Simulation summary

- SrCu2GeS4 (space group P3_221), neutral sulfur vacancy (V_{S}) (site 1 of 2), 24-atom supercell: r²SCAN average outward displacement of the defect's nearest neighbors 0.145 Å, maximum host-atom displacement Δr_max 0.492 Å
- Y2NiAl4Si2 (space group I4/mmm), neutral Y vacancy, 36-atom cell: r²SCAN average outward displacement of the defect's nearest neighbors -0.040 Å, maximum host-atom displacement Δr_max 0.083 Å
- Sn3Ge3Si (space group Cm), neutral germanium-on-silicon antisite (Ge_{Si}) (site 1 of 2), 42-atom supercell: r²SCAN average outward displacement of the defect's nearest neighbors 0.048 Å, maximum host-atom displacement Δr_max 0.048 Å
- In6Al2P5As3 (space group P1), neutral indium vacancy (V_{In}) (site 2 of 6), 32-atom supercell: r²SCAN average outward displacement of the defect's nearest neighbors -0.168 Å, maximum host-atom displacement Δr_max 0.313 Å
- Mg2Pt3Si (space group R-3m), neutral magnesium vacancy (V_{Mg}), 24-atom supercell: r²SCAN average outward displacement of the defect's nearest neighbors -0.051 Å, maximum host-atom displacement Δr_max 0.548 Å
- MgZn2Se2Te (space group P3m1), neutral Se vacancy (site 2 of 4), 48-atom cell: HSE06 average outward displacement of the defect's nearest neighbors -0.199 Å, maximum host-atom displacement Δr_max 1.174 Å
- SrRhGe2Si (space group I4mm), neutral rhodium vacancy (V_{Rh}), 45-atom supercell: r²SCAN average outward displacement of the defect's nearest neighbors 0.083 Å, maximum host-atom displacement Δr_max 0.383 Å
- Ta4W3Mo4 (space group C2/m), neutral tungsten vacancy (V_{W}) (next to 4 Mo, 2 Ta and 2 W), 44-atom supercell: r²SCAN average outward displacement of the defect's nearest neighbors -0.042 Å, maximum host-atom displacement Δr_max 0.121 Å
- Si5Ge3Sn2 (space group Cm), neutral silicon-on-tin antisite (Si_{Sn}) (next to 2 Ge and 2 Si), 30-atom supercell: r²SCAN average outward displacement of the defect's nearest neighbors -0.177 Å, maximum host-atom displacement Δr_max 0.184 Å
- zinc metavanadate (space group Amm2), neutral zinc-on-vanadium antisite (Zn_{V}) (7-fold site), 36-atom supercell: r²SCAN (remark: doubtful: the result may have an error that comes from the set-up or the analysis) average outward displacement of the defect's nearest neighbors 0.392 Å
- Ti3Mo2Co (space group P4/mmm), neutral titanium-on-cobalt antisite (Ti_{Co}), 24-atom supercell: r²SCAN (remark: doubtful) average outward displacement of the defect's nearest neighbors 0.064 Å, maximum host-atom displacement Δr_max 0.091 Å
- InGa6Sb7 (space group Cm), neutral In-on-Ga antisite (site 5 of 6), 42-atom cell: r²SCAN average outward displacement of the defect's nearest neighbors 0.128 Å, maximum host-atom displacement Δr_max 0.137 Å
- Ta3Nb5P8 (space group P1), neutral phosphorus vacancy (V_{P}) (site 5 of 5), 32-atom supercell: r²SCAN average outward displacement of the defect's nearest neighbors 0.021 Å, maximum host-atom displacement Δr_max 0.060 Å
- Zr2NiAsP (space group P6_3/mmc), neutral phosphorus-on-arsenic antisite (P_{As}), 30-atom supercell: r²SCAN average outward displacement of the defect's nearest neighbors -0.071 Å, maximum host-atom displacement Δr_max 0.071 Å
- Zn4Al3 (space group P6_3/m), neutral zinc vacancy (V_{Zn}) (next to 3 Al and 9 Zn), 28-atom supercell: r²SCAN average outward displacement of the defect's nearest neighbors -0.054 Å, maximum host-atom displacement Δr_max 0.084 Å
- Rh4PtAl5 (space group P4/mmm), neutral aluminum vacancy (V_{Al}) (site 3 of 3), 40-atom supercell: r²SCAN average outward displacement of the defect's nearest neighbors -0.023 Å, maximum host-atom displacement Δr_max 0.119 Å